Simulation summary

According to DFT-HSE06, bismuth on the niobium site in amorphous Nb–O (28.6 at.% Nb and 71.4 at.% O) (site-to-site average) (remark: this method missed its lab check; a learned potential made the glass) has a +1 → 0 charge transition level above the valence band top, atoms fixed in the relaxed structure of charge state +1 of 3.45 eV, a vertical charge transition level below the CBM, charge +1 to 0 of 0.87 eV, a -1 → 0 charge transition level above the valence band top, atoms fixed in the relaxed structure of charge state -1 of 0.39 eV, a vertical charge transition level below the CBM, charge -1 to 0 of 3.90 eV, a -1 → -2 charge transition level above the valence band top, atoms fixed in the relaxed structure of charge state -1 of 2.94 eV and a vertical charge transition level below the CBM, charge -1 to -2 of 1.37 eV.

At the DFT-HSE06 level, silver at an interstitial site in amorphous Si–N–O (36.4 at.% Si, 18.2 at.% N and 45.5 at.% O) (site-to-site average) (remark: this method missed its lab check in oxides; a learned potential made the glass; HSE06 spreads holes too much in silica) shows a +1 → 0 charge transition level above the valence band top, atoms fixed in the relaxed structure of charge state +1 of 4.58 eV, a vertical charge transition level below the CBM, charge +1 to 0 of 0.87 eV, a 0 → +1 charge transition level above the valence band top, atoms fixed in the relaxed structure of charge state 0 of 2.10 eV, a vertical charge transition level below the CBM, charge 0 to +1 of 3.36 eV, a 0 → -1 charge transition level above the valence band top, atoms fixed in the relaxed structure of charge state 0 of 5.28 eV and a vertical charge transition level below the CBM, charge 0 to -1 of 0.17 eV.

According to DFT-HSE06, C on Al's site in amorphous Zr2Al2O7 (mean over sites) (remark: this method missed its lab check; a learned potential made the glass; only 3 of 6 sites gave a value) has a -1 → 0 charge transition level above the valence band top, atoms fixed in the relaxed structure of charge state -1 of 0.64 eV and a vertical charge transition level below the CBM, charge -1 to 0 of 4.71 eV.

According to DFT-HSE06, carbon on the oxygen site in amorphous Y–O (40 at.% Y and 60 at.% O) (site-to-site average) (remark: this method missed its lab check; a learned potential made the glass; only 1 of 6 sites gave a value) has a 0 → -1 charge transition level above the valence band top, atoms fixed in the relaxed structure of charge state 0 of 4.81 eV and a vertical charge transition level below the CBM, charge 0 to -1 of 0.60 eV.

At the DFT-HSE06 level, arsenic on the tellurium site in amorphous Te–O (33.3 at.% Te and 66.7 at.% O) (site-to-site average) (remark: this method missed its lab check; a learned potential made the glass; only 1 of 6 sites gave a value) shows a -1 → 0 charge transition level above the valence band top, atoms fixed in the relaxed structure of charge state -1 of 0.00 eV and a vertical charge transition level below the CBM, charge -1 to 0 of 3.87 eV.

According to DFT-HSE06, O vacancy in amorphous ZrO2 (mean over sites) (remark: this method missed its lab check; a learned potential made the glass; only 3 of 12 sites gave a value) has a +2 → +1 charge transition level above the valence band top, atoms fixed in the relaxed structure of charge state +2 of 5.07 eV and a vertical charge transition level below the CBM, charge +2 to +1 of 0.19 eV.

According to DFT-HSE06, titanium at an interstitial site in amorphous Hf–O (33.3 at.% Hf and 66.7 at.% O) (site-to-site average) (remark: this method missed its lab check; a learned potential made the glass; only 1 of 5 sites gave a value) has a +1 → 0 charge transition level above the valence band top, atoms fixed in the relaxed structure of charge state +1 of 5.53 eV and a vertical charge transition level below the CBM, charge +1 to 0 of 0.11 eV.

At the DFT-HSE06 level, sulfur on the oxygen site in amorphous Ta–O (28.6 at.% Ta and 71.4 at.% O) (site-to-site average) (remark: this method missed its lab check; a learned potential made the glass; only 3 of 6 sites gave a value) shows a +1 → +2 charge transition level above the valence band top, atoms fixed in the relaxed structure of charge state +1 of 0.17 eV and a vertical charge transition level below the CBM, charge +1 to +2 of 4.67 eV.